Computed values

inverse spinel Mg2TiO4 in Imma / hybrid DFT (HSE06) / crystal density: 3.571 g/cm^3 / mean nearest-neighbour distance: 1.963 Å / cell parameter a: 5.923 Å / lattice constant b: 5.960 Å / unit-cell edge length c: 8.453 Å / min. NN distance for Ti: 1.915 Å [experiment: Mg2TiO4 (Fd-3m): density = 3.52 g/cm³ (293 K)]
Cu2Ag2Zn in I4/mmm / DFT (r2SCAN) / crystal density: 9.557 g/cm^3 / mean nearest-neighbour distance: 2.591 Å / cell parameter a: 2.855 Å / unit-cell edge length c: 17.41 Å / Cu-site bond length averaged over the 13 nearest neighbours: 2.715 Å
HgZnCd2SSe3 in Cm / hybrid DFT (HSE06) / crystal density: 5.922 g/cm^3 / mean nearest-neighbour distance: 2.516 Å / cell parameter a: 13.96 Å / lattice constant b: 4.220 Å / unit-cell edge length c: 7.340 Å / β (conventional cell): 99.84 deg
NaYAs2O7 in C2 / DFT (r2SCAN) / crystal density: 3.917 g/cm^3 / mean nearest-neighbour distance: 1.785 Å / cell parameter a: 7.123 Å / lattice constant b: 9.165 Å / unit-cell edge length c: 4.966 Å / β (conventional cell): 102.1 deg
Hf2GaO in P6_3/mmc / DFT (r2SCAN) / crystal density: 12.09 g/cm^3 / mean nearest-neighbour distance: 2.448 Å / cell parameter a: 3.070 Å / unit-cell edge length c: 14.90 Å / O-site bond length averaged over the 6 nearest neighbours: 2.311 Å
YAuSSe in Cmm2 / hybrid DFT (HSE06) / crystal density: 7.222 g/cm^3 / mean nearest-neighbour distance: 2.660 Å / cell parameter a: 8.969 Å / lattice constant b: 9.385 Å / unit-cell edge length c: 4.337 Å / Au-site bond length averaged over the 4 nearest neighbours: 2.640 Å
RhIn6 in P4/mmm / DFT (r2SCAN) / crystal density: 7.867 g/cm^3 / mean nearest-neighbour distance: 2.899 Å / cell parameter a: 4.586 Å / unit-cell edge length c: 7.945 Å / Rh-site bond length averaged over the 8 nearest neighbours: 2.761 Å
In5AlN6 in P-4m2 / DFT (r2SCAN) / crystal density: 6.487 g/cm^3 / mean nearest-neighbour distance: 2.102 Å / cell parameter a: 3.451 Å / unit-cell edge length c: 14.72 Å / N-site bond length averaged over the 4 nearest neighbours: 2.121 Å
SrP6 in Fddd / DFT (r2SCAN) / crystal density: 3.077 g/cm^3 / mean nearest-neighbour distance: 2.335 Å / cell parameter a: 5.074 Å / lattice constant b: 11.82 Å / unit-cell edge length c: 19.69 Å / average first-shell bond length around the P site: 2.215 Å
In3AlP3As in Cm / DFT (r2SCAN) / crystal density: 4.489 g/cm^3 / mean nearest-neighbour distance: 2.478 Å / cell parameter a: 13.70 Å / lattice constant b: 4.130 Å / unit-cell edge length c: 7.162 Å / β (conventional cell): 99.97 deg
Nb2SeS3 in Cm / r2SCAN+D3(BJ) / crystal density: 4.933 g/cm^3 / mean nearest-neighbour distance: 2.487 Å / cell parameter a: 11.68 Å / lattice constant b: 6.728 Å / unit-cell edge length c: 7.281 Å / β (conventional cell): 121.8 deg
Cs2KNaOAt2 in Immm / DFT (r2SCAN) / crystal density: 4.528 g/cm^3 / mean nearest-neighbour distance: 2.957 Å / cell parameter a: 4.904 Å / lattice constant b: 5.923 Å / unit-cell edge length c: 19.29 Å / average distance between Na and its 2 nearest neighbours: 2.452 Å
GaCl3 in P-1, at a pressure of 3 GPa / r2SCAN+D3(BJ) / crystal density: 3.224 g/cm^3 / volumetric change: -21.68 % [experiment: GaCl3 (triclinic, P-1) at ambient pressure: density = 2.47 g/cm³]
W2V3 in Fmmm / DFT (r2SCAN) / crystal density: 12.03 g/cm^3 / mean nearest-neighbour distance: 2.568 Å / cell parameter a: 3.096 Å / lattice constant b: 4.409 Å / unit-cell edge length c: 21.05 Å / W-site bond length averaged over the 14 nearest neighbours: 2.874 Å
rock-salt BaTe in Fm-3m, -0.75% biaxial strain in the (001) plane / DFT (r2SCAN) / crystal density: 5.062 g/cm^3 / mean nearest-neighbour distance: 3.504 Å / shortest bond length from Ba to its first coordination sphere: 3.504 Å / first-shell Ba bond distance (max.): 3.538 Å / perpendicular strain ε⊥ along the (001) normal: 0.201 % [experiment: unstrained BaTe (Fm-3m): density = 5.13 g/cm³ (298 K)]
WNiPd3 in Cm / DFT (r2SCAN) / crystal density: 13.30 g/cm^3 / mean nearest-neighbour distance: 2.631 Å / cell parameter a: 8.593 Å / lattice constant b: 3.729 Å / unit-cell edge length c: 6.125 Å / β (conventional cell): 134.4 deg